| Formula | Case | Functional | Remark | out-of-plane IR intensity per cell [km/mol] |
|---|---|---|---|---|
| α-cristobalite SiO<sub>2</sub>(101) slab bearing 4.9 single silanols (≡Si-OH) per square nanometer of surface | band of the O-H stretch of hydrogen-bonded OH bonded to Si (one mode per cell) at the reacting site after the step O-HfCl3* + MeNH2 → O-HfCl2(NHMe)* + HCl (earlier: HfCl4 binds at O-H and loses Cl as HCl), A<sub>cell</sub> = 1.6 nm² | GGA-PBEsol | not checked against measurements; another conformer than in r2SCAN+rVV10; the product may have lower forms | 420 |